Calculated properties

At the r²SCAN+rVV10 level, the reaction O-SiH(NMe2)2* + H2O → O-SiH(NMe2)(OH)* + HNMe2 (co-reactant's ligand exchange; following O-H* + SiH(NMe2)3 → O-SiH(NMe2)2* + HNMe2; the grafted Si is bonded to one O of the surface) on hydroxylated α-Al₂O₃(0001), with 15.3 bridging OH per nm² (1.37 nm² surface cell) (remark: charges from the smooth valence density) shows a Bader charge Q_B (reacting Si, TS) of 2.98 e, a Bader charge Q_B (reacting N, TS) of -1.42 e, a Bader charge Q_B (reacting O, TS) of -1.34 e and a Bader charge Q_B (reacting H, TS) of 0.56 e. At the r²SCAN+rVV10 level, the etch step (*N)Si(OH)3 + H2O(g) → *NH + Si(OH)4(g) (H2O breaking the last Si-N back bond; once the site has reacted with 2 H2O) on (0001) surface of β-Si₃N₄ terminated by OH (6.0 nm⁻²) and NH (6.0 nm⁻²) (1.50 nm² supercell) (remark: the reference surface relaxed to a lower form; the surface is metastable, as it has a lower form; charges from the smooth valence density) shows a net atomic charge of the reacting Si in the TS from Bader analysis of 3.19 e, a net atomic charge of the reacting N in the TS from Bader analysis of -2.14 e, a net atomic charge of the reacting O in the TS from Bader analysis of -1.38 e and a net atomic charge of the reacting H in the TS from Bader analysis of 0.54 e. According to r²SCAN+rVV10, the ligand transfer F* + HfCl4 → Cl* + HfFCl3, which hands Cl to a top Si atom (originally bonded to 3 O and 1 F) on α-cristobalite SiO₂(101), θ(F) = 4.9 nm⁻² (surface unit cell of 1.63 nm²) has a TS Bader partial charge on the reacting Si atom of 3.31 e, a TS Bader partial charge on the reacting F atom of -0.83 e, a TS Bader partial charge on the reacting Hf atom of 2.50 e and a TS Bader partial charge on the reacting Cl atom of -0.70 e.